formula & space group & method & result \\
\hline
rhombohedral Cs$_{2}$Ra$_{2}$V$_{3}$F$_{12}$ & R-3 & r2SCAN+U & heat of formation -3.32 eV per atom \\
monoclinic AuP$_{2}$ & C2/c & r2SCAN & total magnetic moment per atom 0.00 μ_B/atom \\
orthorhombic SrAc$_{2}$S$_{4}$ & Cmcm & r2SCAN & total magnetic moment per atom 0.00 μ_B/atom \\
rhombohedral Cu$_{3}$SnS$_{5}$ & R3m & PBEsol & V/N 18.4 Å3/atom \\
trigonal LiTa$_{2}$S$_{4}$ & P-3m1 & r2SCAN & heat of formation -1.35 eV per atom \\
monoclinic ScCrF$_{5}$ & C2/c & r2SCAN & mass density 3.08 g cm⁻³; formation energy ΔE$_{cp}$ relative to the most competing phases 45 meV/atom; energy of cohesion 5.27 eV per atom \\
tetragonal VMoSi$_{4}$ & P4/mmm & r2SCAN & heat of formation -0.43 eV per atom \\
orthorhombic Li$_{4}$CO$_{4}$ & Cmcm & r2SCAN & mass density 2.47 g cm⁻³; formation energy ΔE$_{cp}$ relative to the most competing phases 141 meV/atom; energy of cohesion 4.68 eV per atom \\